r2SCAN-D4//ωB97X-D3(BJ) gives the gas-phase dissociative electron attachment e⁻ + SiMe2(NC4H8) → SiMe(NC4H8)⁻ + CH3 (ligand: pyrrolidino) (remark: not checked against measurements) a thermochemical threshold at 0 K of 2.03 eV.

B2GP-PLYP-D3(BJ)//ωB97X-D3(BJ) predicts that WSF3⁺ formation from gas-phase WSF4 (e⁻ + WSF4 → WSF3⁺ + F + 2e⁻) (remark: not checked against measurements) has a thermochemical threshold at 0 K of 13.31 eV.

B2GP-PLYP-D3(BJ)//ωB97X-D3(BJ) gives the gas-phase dissociative electron attachment e⁻ + W(CO)(NH3) → W(NH3)⁻ (as loosely held pieces) + CO (remark: not checked against measurements) a thermochemical threshold at 0 K of 1.59 eV.

PBE0-D3(BJ)//ωB97X-D3(BJ) gives TaO⁺ formation from gas-phase TaOF (e⁻ + TaOF → TaO⁺ + F + 2e⁻) (remark: not checked against measurements) a thermochemical threshold at 0 K of 13.74 eV.

ωB97M-V//ωB97X-D3(BJ) gives the gas-phase dissociative ionization e⁻ + AlCl2(OSiMe3) → AlCl2 + OSiMe3⁺ (rearranged) + 2 e⁻ (remark: not checked against measurements) a thermochemical threshold at 0 K of 11.69 eV.

r2SCAN-D4//ωB97X-D3(BJ) predicts that the gas-phase dissociative ionization e⁻ + SnF4(C2H4) → SnF4⁺ + C2H4 + 2 e⁻ (remark: not checked against measurements) has a thermochemical threshold at 0 K of 14.04 eV.

CCSD(T)//ωB97X-D3(BJ) predicts that the electron-attachment-induced cleavage of vapor-phase GeF2Br into neutral GeF2 and the atomic bromine anion (remark: not checked against measurements) has a thermochemical threshold at 0 K of -2.25 eV.

PBE0-D3(BJ)//ωB97X-D3(BJ) predicts that the gas-phase ion-pair formation e⁻ + tBuF → CH3CF(CH2)CH3⁺ (rearranged) + H⁻ + e⁻ (parent molecule: tert-butyl fluoride) (remark: not checked against measurements) has a thermochemical threshold at 0 K of 10.52 eV.

PBE0-D3(BJ)//ωB97X-D3(BJ) predicts that the gas-phase ion-pair formation e⁻ + Al(CH2tBu)Cl2 → Al(CH2tBu)Cl⁺ + Cl⁻ + e⁻ (remark: not checked against measurements) has a thermochemical threshold at 0 K of 7.84 eV.

B2GP-PLYP-D3(BJ)//ωB97X-D3(BJ) predicts that the electron-attachment-induced fragmentation of vapor-phase FeH2(CO)4 into FeH(CO)4⁻ and neutral H (remark: not checked against measurements; the double hybrid and the other functionals disagree) has a thermochemical threshold at 0 K of -1.38 eV.

B2GP-PLYP-D3(BJ)//ωB97X-D3(BJ) gives the gas-phase dissociative ionization e⁻ + C2H5Cl → C2H5⁺ + Cl + 2 e⁻ (parent molecule: chloroethane) (remark: this method's mean absolute error is over its lab check's limit) a thermochemical threshold at 0 K of 11.57 eV.

r2SCAN-D4//ωB97X-D3(BJ) predicts that the gas-phase dissociative ionization e⁻ + GaMe2(SiCl3) → GaMe2⁺ + SiCl3 + 2 e⁻ (remark: not checked against measurements) has a thermochemical threshold at 0 K of 8.91 eV.

B2GP-PLYP-D3(BJ)//ωB97X-D3(BJ) gives the gas-phase dissociative ionization e⁻ + ScI2(OH) → ScI(OH)⁺ + I + 2 e⁻ (remark: not checked against measurements) a thermochemical threshold at 0 K of 10.36 eV.

PBE0-D3(BJ)//ωB97X-D3(BJ) predicts that the HfF⁺ + NH2⁻ channel in the electron-impact ion-pair dissociation of gas-phase HfF(NH2) (remark: not checked against measurements; the spin-orbit correction may lower a closed shell slightly too much) has a thermochemical threshold at 0 K of 10.90 eV.

r2SCAN-D4//ωB97X-D3(BJ) predicts that the gas-phase dissociative ionization e⁻ + InMe2(GeH3) → InMe(GeH3) + CH3⁺ + 2 e⁻ (remark: not checked against measurements) has a thermochemical threshold at 0 K of 12.54 eV.

B2GP-PLYP-D3(BJ)//ωB97X-D3(BJ) gives the gas-phase dissociative ionization e⁻ + SeCl(OiPr) → Se(OiPr) + Cl⁺ + 2 e⁻ (remark: not checked against measurements) a thermochemical threshold at 0 K of 15.44 eV.

B2GP-PLYP-D3(BJ)//ωB97X-D3(BJ) gives the gas-phase dissociative electron attachment e⁻ + Si(nBu)F2 → SiF2 + nBu⁻ (remark: not checked against measurements) a thermochemical threshold at 0 K of 1.78 eV.

CCSD(T)//ωB97X-D3(BJ) gives the gas-phase ion-pair formation e⁻ + AlMe(NH2)2 → AlMe(NH2)⁺ + NH2⁻ + e⁻ (remark: not checked against measurements) a thermochemical threshold at 0 K of 10.32 eV.

r2SCAN-D4//ωB97X-D3(BJ) predicts that the gas-phase dissociative ionization e⁻ + AlMe2(StBu) → AlMe(StBu)⁺ + CH3 + 2 e⁻ (remark: not checked against measurements) has a thermochemical threshold at 0 K of 9.26 eV.

CCSD(T)//ωB97X-D3(BJ) gives the gas-phase dissociative electron attachment e⁻ + BeS → Be + S⁻ (remark: not checked against measurements) a thermochemical threshold at 0 K of 1.14 eV.

ωB97M-V//ωB97X-D3(BJ) gives OsO3F⁺ formation from gas-phase OsO3F2 (e⁻ + OsO3F2 → OsO3F⁺ + F + 2e⁻) (remark: not checked against measurements) a thermochemical threshold at 0 K of 12.59 eV.

ωB97M-V//ωB97X-D3(BJ) gives the gas-phase dissociative electron attachment e⁻ + Si(OH)(OtBu)3 → Si(OtBu)3 + OH⁻ (remark: not checked against measurements) a thermochemical threshold at 0 K of 4.29 eV.

B2GP-PLYP-D3(BJ)//ωB97X-D3(BJ) gives the gas-phase dissociative ionization e⁻ + AcOtBu → CH3C(O)OC(CH3)2⁺ + CH3 + 2 e⁻ (parent molecule: tert-butyl acetate) (remark: this method's mean absolute error is over its lab check's limit) a thermochemical threshold at 0 K of 9.89 eV.

CCSD(T)//ωB97X-D3(BJ) predicts that the gas-phase ion-pair formation e⁻ + IrO2Cl → IrOCl⁺ + O⁻ + e⁻ (remark: not checked against measurements; some of this molecule's thresholds have a large triples correction) has a thermochemical threshold at 0 K of 13.60 eV.

PBE0-D3(BJ)//ωB97X-D3(BJ) predicts that the gas-phase dissociative ionization e⁻ + SiH2(NiPr2) → SiH2 + NiPr2⁺ (rearranged) + 2 e⁻ (remark: not checked against measurements) has a thermochemical threshold at 0 K of 8.18 eV.

CCSD(T)//ωB97X-D3(BJ) predicts that the gas-phase ion-pair dissociation e⁻ + CHFCl → CFCl⁺ + H⁻ + e⁻ (remark: not checked against measurements) has a thermochemical threshold at 0 K of 12.61 eV.

r2SCAN-D4//ωB97X-D3(BJ) predicts that the gas-phase dissociative electron attachment e⁻ + Si(vinyl)F3 → Si(vinyl)F2⁻ + F (remark: not checked against measurements) has a thermochemical threshold at 0 K of 5.30 eV.

PBE0-D3(BJ)//ωB97X-D3(BJ) predicts that the gas-phase dissociative electron attachment e⁻ + ZnCl(acac) → ZnCl + acac⁻ (acac: acetylacetonato) (remark: not checked against measurements) has a thermochemical threshold at 0 K of 1.35 eV.

r2SCAN-D4//ωB97X-D3(BJ) predicts that the fragmentation of an isolated RuI2(CO)4 molecule into RuI2(CO)3⁻ and CO upon electron attachment (remark: not checked against measurements) has a thermochemical threshold at 0 K of -1.67 eV.

B2GP-PLYP-D3(BJ)//ωB97X-D3(BJ) predicts that the electron-attachment-induced fragmentation of vapor-phase CHClBr into CHBr⁻ and neutral Cl (remark: not checked against measurements) has a thermochemical threshold at 0 K of 2.20 eV.

r2SCAN-D4//ωB97X-D3(BJ) predicts that the electron-attachment-induced fragmentation of vapor-phase SbO2Br into SbO2⁻ and neutral Br (remark: not checked against measurements) has a thermochemical threshold at 0 K of -1.28 eV.

CCSD(T)//ωB97X-D3(BJ) gives the gas-phase dissociative ionization e⁻ + AlMe(NHtBu) → AlMe + NHtBu⁺ (rearranged) + 2 e⁻ (remark: not checked against measurements) a thermochemical threshold at 0 K of 7.74 eV.